Computed values

We ran DFT-r2SCAN on Hg2Tl4Cl3F (space group C222) and found that its D_calc is 6.758 g/cm³, its mean NN distance is 2.982 Å, its a-axis length is 7.081 Å, its unit cell dimension b is 13.20 Å, its unit-cell parameter c is 7.064 Å and its mean separation ⟨d⟩ between fluorine and its 4 closest neighbors is 2.634 Å. We ran DFT-r2SCAN on Rb3Ag3Sb2 (space group R-3m) and found that its D_calc is 5.030 g/cm³, its mean NN distance is 3.135 Å, its a-axis length is 6.397 Å, its unit-cell parameter c is 23.01 Å and its mean separation ⟨d⟩ between rubidium and its 14 closest neighbors is 3.942 Å. When MnSn4 (space group Im-3m) is calculated with DFT-PBEsol, the D_calc is 7.175 g/cm³, the mean NN distance is 2.710 Å, the a-axis length is 6.259 Å and the average distance from the Sn site to its 2 nearest neighbors is 2.710 Å. When Sc3Al2AgSe8 (space group R3m) is calculated with DFT-HSE06, the D_calc is 4.610 g/cm³, the mean NN distance is 2.511 Å, the a-axis length is 7.779 Å, the unit-cell parameter c is 19.14 Å, the mean separation ⟨d⟩ between scandium and its 4 closest neighbors is 2.662 Å and the mean separation ⟨d⟩ between aluminum and its 4 closest neighbors is 2.506 Å. We ran DFT-r2SCAN on NbNiSi (space group P4/nmm) and found that its D_calc is 7.378 g/cm³, its mean NN distance is 2.413 Å, its a-axis length is 3.552 Å, its unit-cell parameter c is 6.409 Å and its average distance from the Nb site to its 9 nearest neighbors is 2.766 Å. When Mg3Sr (space group Fm-3m) is calculated with DFT-r2SCAN, the D_calc is 2.350 g/cm³, the mean NN distance is 3.327 Å, the a-axis length is 7.684 Å and the average distance from the Sr site to its 8 nearest neighbors is 3.327 Å. When Mg3Ir2RuIn3 (space group P-62m) is calculated with DFT-r2SCAN, the D_calc is 9.515 g/cm³, the mean NN distance is 2.738 Å, the a-axis length is 7.586 Å, the unit-cell parameter c is 3.162 Å and the average distance from the Ru site to its 11 nearest neighbors is 2.794 Å. When NaCoO2 (space group P4/nmm) is calculated with DFT-HSE06 (remark: not the ground state), the D_calc is 3.727 g/cm³, the mean NN distance is 1.937 Å, the a-axis length is 3.654 Å, the unit-cell parameter c is 7.604 Å and the average distance from the Na site to its 5 nearest neighbors is 2.535 Å. When KLuRuH6 (space group F-43m) is calculated with DFT-r2SCAN, the D_calc is 5.738 g/cm³, the mean NN distance is 1.893 Å, the a-axis length is 7.191 Å and the average distance from the K site to its 12 nearest neighbors is 2.544 Å. When AlIn3Ga2As2P4 (space group C2) is calculated with DFT-HSE06, the D_calc is 4.569 g/cm³, the mean NN distance is 2.443 Å, the a-axis length is 5.739 Å, the unit cell dimension b is 17.32 Å, the unit-cell parameter c is 5.738 Å and the angle β between the conventional lattice vectors a and c is 90.20 degrees. When Ba2Sb (space group Fm-3m) is calculated with DFT-r2SCAN, the D_calc is 4.687 g/cm³, the mean NN distance is 3.573 Å, the a-axis length is 8.251 Å and the average distance from the Sb site to its 8 nearest neighbors is 3.573 Å. Experimentally, Ba2Sb (La2Sb type, I4/mmm) has a density of 5.23 g/cm³ (X-ray diffraction). When BeHg2Zn2Se5 (space group I-4m2) is calculated with DFT-HSE06, the D_calc is 6.447 g/cm³, the mean NN distance is 2.456 Å, the a-axis length is 4.041 Å, the unit-cell parameter c is 29.53 Å and the average distance from the Be site to its 4 nearest neighbors is 2.315 Å.